Computed values

Within r2SCAN, a (0001) slab of SrCu$_4$As$_2$ (#166) is found to have a work function Φ of 2.39 eV.